Crystal  Case  Functional  Remark  Share of surface-reflected electrons that conserve k∥  Electron interband reflection coefficient
H adatom on fcc Al(100), one per surface cell  128 Å² surface supercell  DFT (r2SCAN)  not checked against measurements  0.90  0.01
Si-terminated C54 TiSi2(010) with 16.0 O atoms per nm², deposited at random and annealed  mean of 2 samples, cut with its top layer 0.72 Å above the next (Ti) layer, 163 Å² surface cell, with a the shortest axis and c the longest  DFT (r2SCAN)  not checked against measurements; the bare face reconstructs in this cell  0.35  0.51
MnP-type RhSi(010) with a flat, clean surface  142 Å² surface cell  DFT (r2SCAN)  not checked against measurements  1  0.29
hcp Ru(0001) with one adsorbed F atom per cell  101 Å² surface cell  DFT (r2SCAN)  not checked against measurements  0.90  0.18
θ-CuAl2(001) (Al-terminated) with one F_ads per cell  144 Å² surface supercell  DFT (r2SCAN)  not checked against measurements  0.90  0.18
CsCl-type NiAl(110) with one adsorbed S atom per cell  93 Å² surface cell  DFT (r2SCAN)  not checked against measurements  0.69  0.10
fcc Ir(111) with 3.9 O atoms per nm², deposited at random and annealed  mean of 2 samples, 102 Å² surface cell  DFT (r2SCAN)  not checked against measurements  0.29  0.52
Pd/Si-terminated Fe2P-type Pd2Si(0001) with one adsorbed O atom per cell  cut with its top layer 1.75 Å above the next (Pd/Si) layer, termination variant 1, 145 Å² surface cell  DFT (r2SCAN)  not checked against measurements  0.80  0.20
MnP-type NiSi(010) + 1 adsorbed Ta atom per cell  114 Å² surface supercell  DFT (r2SCAN)  not checked against measurements  0.37  0.61
O-covered OsAl(110) (CsCl structure type), 15.7 O atoms nm⁻², random deposition followed by annealing  averaged over 2 independent structures, in-plane cell area 102 Å²  DFT (r2SCAN)  not checked against measurements; the bare face reconstructs in this cell  0.46  0.44
I4/mmm Pt2Si(112) with 8.1 O atoms per nm², deposited at random and annealed  mean of 2 samples, 137 Å² surface cell  DFT (r2SCAN)  not checked against measurements  0.38  0.38
RhAl(110) (CsCl type) + 0.5 ML self-adatoms (random lattice sites)  averaged over 2 independent structures, in-plane cell area 100 Å²  DFT (r2SCAN)  not checked against measurements; a wider cell would probably scatter more  0.59  0.30
SiO2-capped fcc Ir(111) with a thin, melt-quenched cap  areal atomic density of layer 38 nm⁻², 2 samples averaged, 102 Å² periodic surface cell  DFT (r2SCAN)  not checked against measurements; a learned potential made the layer  0.45  0.48
Si adatom on fcc Cu(110), one per surface cell  108 Å² surface supercell  DFT (r2SCAN)  not checked against measurements  0.52  0.00
D022 Al3Ti(112) roughened by 0.5 monolayer of its own atoms on random lattice sites  averaged over 2 independent structures, in-plane cell area 110 Å²  DFT (r2SCAN)  not checked against measurements  0.34  0.37
Si-terminated MnP-type NiSi(001) under a thin melt-quenched Al2O3 layer  adlayer density 49 atoms/nm², ensemble average of 2 samples, crystal truncated with its outer layer 0.59 Å above the (Ni) layer directly beneath, 2D cell area 103 Å²  DFT (r2SCAN)  not checked against measurements; a learned potential made the layer; the bare face reconstructs in this cell  0.41  0.44
Al-terminated θ-CuAl2(110) under a thin melt-quenched SiC layer  layer of 44 atoms per nm², mean of 2 samples, cut with its top layer 1.35 Å above the next (Al) layer, termination variant 1, 163 Å² surface cell  DFT (r2SCAN)  not checked against measurements; a learned potential made the layer  0.30  0.48
Si3N4-capped fcc Ir(100) with a thin, melt-quenched cap  areal atomic density of layer 47 nm⁻², 2 samples averaged, 118 Å² periodic surface cell  DFT (r2SCAN)  not checked against measurements; a learned potential made the layer  0.24  0.48
Si-terminated fluorite NiSi2(111) roughened by 0.75 monolayer of its own atoms on random lattice sites  2 samples averaged, outermost atomic plane 0.78 Å from the next (Ni) plane at cleavage, simulation cell area 151 Å²  DFT (r2SCAN)  not checked against measurements  0.60  0.33
fcc-Rh(100) with post-deposition-annealed F, 7.8 atoms/nm² placed at random  averaged over 2 independent structures, in-plane cell area 116 Å²  DFT (r2SCAN)  not checked against measurements  0.34  0.49
fcc Cu(100) under a thin melt-quenched Al2O3 layer  layer of 49 atoms per nm², mean of 2 samples, 102 Å² surface cell  DFT (r2SCAN)  not checked against measurements; a learned potential made the layer  0.43  0.00
Ta-capped fcc Rh(111) (thin cap, melt-quenched)  areal atomic density of layer 26 nm⁻², 2 samples averaged, 100 Å² periodic surface cell  DFT (r2SCAN)  not checked against measurements; a learned potential made the layer; so thin a layer can crystallize, which makes the result depend on the cell; the samples are probably one ordered structure  0.46  0.49
pristine, atomically flat bcc Mo(100)  159 Å² surface supercell  DFT (r2SCAN)  not checked against measurements; the bare face reconstructs in this cell  0.89  0.38
Mo/Si-terminated A15 Mo3Si(100) with one adsorbed Cl atom per cell  95 Å² surface cell  DFT (r2SCAN)  not checked against measurements  0.79  0.42